Relaxed structures from a DFT study of interstitial H at the In core of the 90° Shockley partial in InP (F-43m)

They can include metastable forms and reference structures, such as a clean host or a free molecule. Learned potentials proposed many of the starting structures, and made any amorphous part.

The defect in the dipole's cell (HIn288P288, charge +2, net moment 1 μB), relaxed in r2SCAN:
577
Lattice="20.4103 -20.5032 0.021 22.9027 20.5032 -0.0398 0 0 16.707" pbc="T T T"
P 11.418 -10.673 0.018
P 21.137 -7.262 0.005
P 28.303 -7.263 0.004
In 8.949 -6.389 0.009
In 23.546 -6.397 0.003
In 30.703 -6.427 0.025
P 30.782 -3.863 0.01
P 37.693 -3.929 -0.002
P 8.855 -3.824 0.001
P 16.483 -3.844 -0.002
P 23.694 -3.837 -0.001
In 18.932 -2.988 0.003
In 26.101 -2.959 -0.007
P 3.528 -0.451 0.048
P 19.344 -0.451 0.013
P 36.878 2.935 -0.009
P 22.068 2.988 -0.005
P 15.009 3.109 -0.009
In 17.391 3.907 0.001
In 24.488 3.864 -0.01
P 17.443 6.446 0.008
P 24.598 6.418 -0.004
P 31.883 6.357 0.037
In 34.306 7.245 -0.01
In 19.837 7.284 -0.002
In 27.019 7.261 0
P 12.651 9.804 -0.011
P 19.842 9.833 0.005
P 27.052 9.823 -0.007
In 15.047 10.636 0.035
In 22.238 10.691 -0.01
In 29.471 10.673 0.005
P 22.182 13.249 -0.017
P 29.439 13.24 -0.02
In 17.393 14.028 -0.003
In 24.585 14.097 -0.025
In 19.638 17.493 -0.034
In 31.867 3.777 0.112
P 15.007 13.181 0.09
In 14.567 0.6 0.21
In 33.185 -3.086 0.289
P 33.933 -0.615 0.9
In 12.058 0.627 1.447
P 36.006 -0.629 1.739
P 12.747 -3.717 1.945
In 12.671 -6.308 2.036
P 30.05 -0.498 2.007
In 25.385 0.445 1.994
In 40.847 0.449 2.034
P 11.439 3.058 2.011
In 6.753 3.903 2.03
In 13.803 3.97 2.047
In 9.065 7.299 2.037
In 23.224 17.508 2.044
P 22.847 20.056 2.038
P 17.625 -17.507 2.085
In 20.032 -16.645 2.09
P 19.911 -14.093 2.09
P 27.089 -14.059 2.074
In 15.028 -13.269 2.095
In 22.313 -13.235 2.09
P 15.036 -10.688 2.092
P 22.285 -10.681 2.088
P 29.45 -10.67 2.082
In 31.861 -9.889 2.092
In 10.214 -9.778 2.111
In 17.463 -9.827 2.094
In 24.682 -9.815 2.092
P 31.845 -7.355 2.095
P 17.518 -7.259 2.101
P 24.721 -7.263 2.089
P 10.232 -7.187 2.095
In 19.945 -6.407 2.095
In 27.12 -6.419 2.087
P 27.227 -3.863 2.078
P 5.22 -3.826 2.096
P 20.099 -3.846 2.101
In 36.514 -3.142 2.102
In 22.525 -2.969 2.084
In 29.623 -3.038 2.095
In 7.641 -2.95 2.123
In 15.282 -2.944 2.066
P 22.941 -0.429 2.064
In 4.764 0.436 2.104
In 18.255 0.429 2.128
P 4.398 2.98 2.066
P 18.501 2.982 2.092
P 25.707 2.991 2.065
In 35.543 3.718 2.077
In 28.163 3.822 2.073
In 20.9 3.854 2.089
P 35.507 6.315 2.066
P 21.003 6.41 2.089
P 28.242 6.389 2.081
P 13.847 6.493 2.086
In 30.676 7.232 2.13
In 16.257 7.275 2.097
In 23.405 7.278 2.086
P 16.248 9.816 2.118
P 23.435 9.837 2.082
P 30.705 9.815 2.093
In 18.641 10.666 2.095
In 25.845 10.691 2.079
P 18.587 13.217 2.095
P 25.809 13.254 2.068
In 20.972 14.085 2.075
In 28.224 14.111 2.07
P 20.839 16.641 2.055
In 34.226 -6.535 2.225
P 7.238 -0.397 2.188
P 15.864 -0.445 2.152
P 33.034 2.883 2.249
P 34.165 -3.998 2.411
In 32.352 0.415 2.651
P 12.188 -0.403 3.865
P 39.563 -0.439 4.048
In 28.829 0.427 4.039
In 37.081 0.427 3.987
In 11.605 -2.91 4.096
P 26.444 -0.44 4.132
In 1.137 0.436 4.141
P 14.911 2.983 4.125
P 36.85 2.97 4.146
P 7.918 3.126 4.146
In 39.286 3.839 4.126
In 10.307 3.971 4.103
P 10.264 6.498 4.126
P 24.44 16.645 4.136
In 19.637 17.525 4.13
P 21.233 -17.518 4.175
In 23.624 -16.649 4.175
P 16.275 -14.104 4.177
P 23.507 -14.101 4.177
In 18.693 -13.246 4.176
In 25.896 -13.239 4.173
P 11.421 -10.685 4.191
P 18.676 -10.687 4.177
P 25.855 -10.693 4.177
In 28.249 -9.862 4.174
In 13.833 -9.775 4.171
In 21.089 -9.83 4.177
P 21.14 -7.272 4.177
P 28.249 -7.325 4.178
P 13.862 -7.187 4.153
In 30.661 -6.588 4.19
In 16.314 -6.373 4.185
In 23.545 -6.402 4.175
In 9.023 -6.276 4.186
P 30.641 -4.067 4.168
P 37.704 -3.903 4.203
P 16.432 -3.808 4.195
P 23.687 -3.847 4.17
P 9.051 -3.662 4.182
In 3.938 -3.002 4.175
In 18.903 -2.971 4.183
In 26.092 -2.986 4.164
P 3.553 -0.454 4.155
P 19.35 -0.437 4.242
In 14.65 0.424 4.208
In 21.787 0.437 4.18
P 29.356 2.946 4.184
P 22.084 2.986 4.169
In 17.315 3.836 4.17
In 24.504 3.855 4.157
P 31.879 6.348 4.241
P 17.406 6.392 4.185
P 24.614 6.417 4.166
In 34.309 7.229 4.161
In 12.664 7.308 4.174
In 19.806 7.251 4.176
In 27.033 7.274 4.166
P 12.644 9.84 4.179
P 19.828 9.806 4.179
P 27.076 9.844 4.163
In 15.056 10.623 4.214
In 22.224 10.675 4.171
In 29.498 10.716 4.172
P 22.175 13.233 4.162
P 29.502 13.301 4.153
In 17.395 14.046 4.189
In 24.575 14.087 4.154
In 8.265 0.618 4.304
In 31.85 3.768 4.332
P 15.027 13.159 4.267
In 32.926 -3.123 4.491
P 32.252 -0.635 5.129
In 10.969 0.627 5.818
P 30.173 -0.631 5.95
P 36.122 -0.502 6.133
In 40.811 0.434 6.136
In 29.583 -3.125 6.241
In 25.358 0.46 6.248
P 4.395 2.99 6.245
P 11.43 3.088 6.198
In 13.851 3.881 6.239
In 28.129 3.852 6.245
P 13.836 6.428 6.248
In 9.069 7.294 6.227
P 25.803 13.24 6.24
In 20.971 14.091 6.246
In 28.217 14.092 6.236
P 20.833 16.651 6.221
In 23.219 17.517 6.22
P 22.844 20.067 6.172
P 17.601 -17.517 6.256
In 20.015 -16.657 6.259
P 19.901 -14.102 6.266
P 27.089 -14.058 6.271
In 15.07 -13.224 6.266
In 22.305 -13.245 6.265
P 15.052 -10.656 6.256
P 22.277 -10.689 6.268
P 29.452 -10.67 6.264
In 31.856 -9.867 6.293
In 10.216 -9.783 6.278
In 17.479 -9.818 6.263
In 24.674 -9.826 6.262
P 17.531 -7.258 6.258
P 24.707 -7.274 6.267
P 31.845 -7.331 6.303
P 10.231 -7.192 6.274
In 19.955 -6.406 6.264
In 27.108 -6.447 6.27
In 12.669 -6.314 6.262
P 20.106 -3.851 6.259
P 27.19 -3.895 6.265
P 5.206 -3.849 6.255
P 12.736 -3.719 6.263
In 7.624 -2.97 6.25
In 22.531 -2.977 6.26
In 36.506 -3.049 6.275
In 15.248 -2.92 6.3
P 7.063 -0.448 6.284
P 22.949 -0.439 6.263
In 4.658 0.442 6.25
In 18.106 0.434 6.307
P 18.48 2.976 6.26
P 25.689 3.003 6.255
In 20.892 3.842 6.252
In 35.637 3.842 6.276
In 6.758 3.905 6.265
P 20.999 6.401 6.261
P 28.232 6.411 6.262
P 35.556 6.402 6.251
In 16.238 7.255 6.276
In 23.404 7.266 6.253
In 30.663 7.258 6.305
P 16.242 9.8 6.301
P 23.433 9.826 6.256
P 30.7 9.833 6.267
In 18.637 10.65 6.267
In 25.845 10.677 6.251
P 18.593 13.2 6.266
In 34.237 -6.525 6.37
P 15.627 -0.376 6.41
P 33.219 2.939 6.431
P 34.19 -3.983 6.487
In 33.843 0.463 6.822
P 10.544 -0.461 8.099
In 29.127 0.435 8.193
In 37.36 0.403 8.165
P 21.22 -17.521 8.346
In 23.608 -16.649 8.349
In 25.89 -13.195 8.345
P 13.893 -7.23 8.328
In 16.336 -6.402 8.349
P 16.484 -3.845 8.342
In 3.959 -2.998 8.349
In 26.101 -2.959 8.346
In 11.279 -2.947 8.264
P 3.538 -0.452 8.35
P 19.355 -0.452 8.34
P 39.748 -0.455 8.271
P 26.639 -0.432 8.263
In 1.102 0.429 8.321
In 21.765 0.442 8.328
P 36.878 2.935 8.343
P 7.938 3.005 8.332
P 22.071 2.989 8.345
P 29.391 2.976 8.312
P 15.01 3.106 8.347
In 10.29 3.936 8.306
In 24.49 3.864 8.341
In 39.29 3.853 8.319
P 24.598 6.419 8.348
P 10.257 6.467 8.312
In 34.306 7.245 8.344
In 12.664 7.267 8.336
P 12.65 9.802 8.344
P 27.052 9.822 8.346
In 22.237 10.691 8.344
P 22.182 13.249 8.337
P 29.438 13.238 8.335
In 17.393 14.027 8.35
In 24.585 14.097 8.329
P 24.453 16.656 8.308
In 19.638 17.492 8.318
P 16.279 -14.092 8.358
P 23.511 -14.095 8.352
In 18.697 -13.237 8.357
P 11.417 -10.673 8.373
P 18.674 -10.677 8.357
P 25.874 -10.651 8.351
In 13.842 -9.805 8.351
In 21.088 -9.821 8.356
In 28.277 -9.815 8.352
P 21.137 -7.262 8.358
P 28.303 -7.263 8.359
In 8.95 -6.394 8.364
In 23.546 -6.397 8.356
In 30.702 -6.427 8.38
P 30.781 -3.863 8.365
P 37.693 -3.929 8.351
P 8.856 -3.831 8.36
P 23.694 -3.837 8.352
In 18.934 -2.987 8.352
In 8.175 0.451 8.382
In 17.39 3.907 8.355
P 17.442 6.446 8.363
P 31.883 6.357 8.391
In 19.837 7.284 8.352
In 27.019 7.26 8.352
P 19.841 9.833 8.359
In 15.046 10.635 8.389
In 29.471 10.672 8.358
P 15.006 13.18 8.444
In 31.866 3.777 8.466
In 33.185 -3.086 8.643
In 14.566 0.595 8.561
P 33.934 -0.615 9.255
In 12.078 0.612 9.832
P 36.007 -0.629 10.093
P 12.758 -3.721 10.288
In 25.385 0.446 10.346
P 17.625 -17.508 10.436
In 20.031 -16.646 10.439
P 19.912 -14.094 10.442
P 27.079 -14.05 10.424
In 15.029 -13.269 10.448
In 22.313 -13.236 10.439
P 15.036 -10.688 10.444
P 22.285 -10.682 10.441
P 29.449 -10.675 10.438
In 31.859 -9.891 10.446
In 17.463 -9.826 10.447
In 24.682 -9.816 10.441
P 31.844 -7.357 10.45
P 24.72 -7.263 10.442
In 19.944 -6.405 10.448
In 27.119 -6.418 10.441
In 12.674 -6.31 10.386
P 27.226 -3.861 10.432
In 22.524 -2.967 10.436
In 29.622 -3.038 10.449
In 15.293 -2.941 10.414
P 30.049 -0.497 10.361
P 22.94 -0.427 10.413
In 4.697 0.431 10.437
In 40.852 0.447 10.381
P 4.378 2.979 10.418
P 11.443 3.044 10.366
P 18.512 2.985 10.442
P 25.708 2.992 10.417
In 35.544 3.717 10.431
In 28.163 3.822 10.426
In 6.726 3.918 10.377
In 20.908 3.857 10.44
In 13.808 3.96 10.408
P 35.508 6.315 10.42
P 21.006 6.412 10.442
P 28.242 6.39 10.435
P 13.846 6.486 10.442
In 9.063 7.293 10.396
In 23.407 7.278 10.439
P 23.435 9.837 10.436
P 30.706 9.816 10.447
In 18.639 10.665 10.449
In 25.845 10.688 10.433
P 18.586 13.216 10.448
P 25.806 13.251 10.422
In 20.971 14.085 10.428
In 28.219 14.105 10.426
P 20.838 16.642 10.407
In 23.222 17.508 10.396
P 22.854 20.057 10.377
In 10.215 -9.776 10.467
P 17.517 -7.258 10.453
P 10.233 -7.185 10.452
P 5.21 -3.835 10.453
P 20.098 -3.844 10.452
In 36.514 -3.142 10.455
In 7.635 -2.97 10.482
P 15.924 -0.453 10.465
P 7.142 -0.428 10.512
In 18.298 0.43 10.463
In 30.676 7.233 10.484
In 16.255 7.273 10.452
P 16.247 9.814 10.472
In 34.225 -6.536 10.579
P 33.034 2.883 10.603
P 34.165 -3.999 10.765
In 32.352 0.415 11.005
P 12.36 -0.441 12.221
In 37.085 0.426 12.34
In 11.643 -2.91 12.448
P 39.569 -0.438 12.4
In 28.826 0.427 12.393
In 10.291 3.932 12.449
P 21.221 -17.52 12.529
In 23.609 -16.649 12.531
P 16.276 -14.104 12.53
P 23.501 -14.101 12.53
In 18.695 -13.246 12.529
In 25.887 -13.234 12.526
P 11.422 -10.685 12.545
P 18.677 -10.687 12.53
P 25.852 -10.689 12.53
In 28.248 -9.861 12.527
In 13.834 -9.776 12.524
In 21.089 -9.829 12.53
P 21.139 -7.271 12.531
P 28.248 -7.324 12.531
P 13.863 -7.188 12.505
In 30.66 -6.588 12.543
In 16.315 -6.372 12.538
In 23.544 -6.402 12.528
In 9.028 -6.262 12.542
P 30.64 -4.067 12.521
P 16.435 -3.805 12.548
P 23.685 -3.846 12.524
P 9.065 -3.641 12.538
In 3.929 -3.003 12.531
In 18.905 -2.967 12.536
In 26.09 -2.984 12.518
P 3.526 -0.455 12.513
P 26.44 -0.438 12.487
In 1.118 0.433 12.496
In 14.768 0.404 12.541
In 21.794 0.438 12.535
P 29.356 2.946 12.538
P 14.932 2.975 12.478
P 22.088 2.988 12.523
P 36.851 2.969 12.499
P 7.873 3.163 12.506
In 17.327 3.839 12.522
In 39.288 3.839 12.479
In 24.508 3.856 12.511
P 17.412 6.394 12.538
P 24.616 6.418 12.519
P 10.257 6.469 12.482
In 34.309 7.229 12.514
In 12.654 7.296 12.526
In 19.81 7.253 12.529
In 27.036 7.276 12.519
P 12.64 9.83 12.532
P 19.828 9.807 12.532
P 27.079 9.846 12.517
In 22.224 10.675 12.524
In 29.501 10.72 12.526
P 22.172 13.232 12.516
P 29.507 13.306 12.507
In 17.394 14.044 12.542
In 24.572 14.086 12.508
P 24.433 16.643 12.49
In 19.637 17.525 12.483
P 37.703 -3.904 12.556
P 19.36 -0.434 12.597
In 7.961 0.659 12.639
P 31.879 6.348 12.595
In 15.051 10.618 12.568
P 15.026 13.155 12.62
In 31.849 3.769 12.686
In 32.926 -3.123 12.844
H 9.697 0.382 13.086
P 32.251 -0.635 13.482
In 11.233 0.605 14.21
P 30.172 -0.631 14.304
P 36.124 -0.502 14.486
In 40.811 0.433 14.494
P 11.442 3.092 14.548
P 22.844 20.068 14.538
P 17.599 -17.518 14.612
In 20.013 -16.658 14.617
P 19.9 -14.102 14.622
P 27.078 -14.04 14.63
In 15.071 -13.224 14.62
In 22.305 -13.245 14.622
P 15.053 -10.656 14.61
P 22.276 -10.689 14.622
P 29.451 -10.673 14.616
In 31.855 -9.867 14.645
In 10.216 -9.781 14.631
In 17.479 -9.816 14.617
In 24.673 -9.825 14.618
P 17.53 -7.255 14.613
P 24.706 -7.274 14.62
P 10.232 -7.188 14.627
In 19.954 -6.404 14.618
In 27.107 -6.446 14.622
In 12.673 -6.32 14.617
P 5.201 -3.852 14.607
P 27.189 -3.894 14.618
P 20.104 -3.848 14.615
P 12.748 -3.728 14.623
In 29.582 -3.125 14.595
In 7.616 -2.96 14.598
In 22.53 -2.976 14.615
In 36.507 -3.049 14.628
P 22.944 -0.437 14.626
In 4.591 0.434 14.638
In 25.354 0.46 14.605
P 4.374 2.988 14.604
P 18.488 2.979 14.615
P 25.688 3.003 14.611
In 20.897 3.843 14.607
In 35.638 3.842 14.63
In 6.725 3.929 14.63
In 13.861 3.885 14.581
In 28.128 3.852 14.599
P 13.84 6.429 14.597
P 21.001 6.402 14.615
P 28.232 6.412 14.616
P 35.557 6.402 14.605
In 9.065 7.291 14.575
In 16.241 7.257 14.627
In 23.406 7.266 14.606
P 23.434 9.826 14.609
P 30.7 9.834 14.621
In 18.638 10.651 14.62
In 25.845 10.676 14.604
P 18.592 13.2 14.62
P 25.802 13.239 14.593
In 20.97 14.092 14.6
In 28.214 14.091 14.589
P 20.831 16.651 14.576
In 23.217 17.517 14.575
P 31.845 -7.332 14.655
In 34.237 -6.526 14.723
In 15.258 -2.92 14.657
P 6.974 -0.454 14.671
In 18.13 0.436 14.673
In 30.663 7.259 14.659
P 16.243 9.801 14.654
P 34.19 -3.984 14.84
P 15.659 -0.38 14.781
P 33.219 2.939 14.784
In 33.844 0.463 15.174
P 10.555 -0.468 16.408
In 29.127 0.435 16.546
In 37.36 0.403 16.52
In 11.283 -2.956 16.615
P 39.747 -0.455 16.629
P 26.639 -0.432 16.617
P 21.218 -17.521 16.706
In 23.607 -16.649 16.713
P 16.279 -14.091 16.713
P 23.51 -14.095 16.71
In 18.697 -13.237 16.712
In 25.888 -13.192 16.711
P 18.674 -10.676 16.711
P 25.873 -10.648 16.709
In 13.842 -9.805 16.706
In 21.088 -9.821 16.71
In 28.277 -9.814 16.703
P 13.893 -7.23 16.686
In 16.336 -6.401 16.707
In 3.957 -2.994 16.704
In 1.096 0.429 16.697
In 21.757 0.441 16.695
In 8.183 0.459 16.701
P 7.939 3.012 16.669
P 29.391 2.975 16.666
In 10.29 3.94 16.655
In 39.29 3.853 16.675
P 10.259 6.47 16.659
In 12.667 7.27 16.685
P 24.452 16.656 16.662
